DFT results

formula & symmetry & case & functional & remark & result \\
\hline
cubic Al₃GaP₄ & P4̄3m, No. 215 & bismuth dopant on a gallium site (BiGa), ordered alloy, at the chemical-potential limit that minimizes the defect formation energy, μ_Bi = 0 eV and μ_Ga = -1.05 eV referenced to the elements & r2SCAN with HSE06 band edges & not checked against measurements & E_form at the VBM (q = +2) -0.01 eV; E_form at the VBM (q = +1) 0.56 eV; E_form at the VBM (q = 0) 1.75 eV; E_form at the VBM (q = -2) 7.01 eV; defect formation energy E^f for a mid-gap Fermi level 1.72 eV \\
reaction Rh(C2H4)2(acac)* → Rh(C2H4)2* + acac* on Rh(111) precovered with 5.7 NH per nm² & - & 1.57 nm² cell, acac: acetylacetonate & rev-vdW-DF2 & this method missed its lab check on clean surfaces' barriers; the barrier may be far too high, as the path may not begin at the reactant's lowest pose & Ea from the adsorbed reactant 0.98 eV \\
an O vacancy near the interface of Al2SiO5 on GaN(0001) & - & 1.1 Å into the amorphous Al2SiO5 from interface 2, the N face, (000-1), of GaN against Al2SiO5, total charge 0, reaction: among the atoms of the O vacancy + H2, a step that breaks Al-Si and H-H and forms Al-H, Al-H, Al-H, O-Si and Si-H & DFT (r2SCAN) & one path at one site in one model; a more direct path may be much lower; only H's modes are counted, with one too many at the saddle; not checked against measurements & zero-point energy of the transition state minus that of the reactant state, with hydrogen 0.066 eV; zero-point energy contribution to the forward reaction barrier for deuterium 0.047 eV; ΔZPE‡_rev (H) -0.020 eV; zero-point correction to the reverse barrier with deuterium -0.014 eV; ZPE(final state) − ZPE(initial state), H isotope 0.086 eV; ZPE correction to the reaction energy (D) 0.061 eV \\
elementary step HCHO* → HCO* + H* on the Si-terminated (210) surface of HfSi (cell with b < c < a) & - & - & optB88-vdW//rev-vdW-DF2 & not checked against measurements & reaction energy at infinite separation of the adsorbed species 0.24 eV \\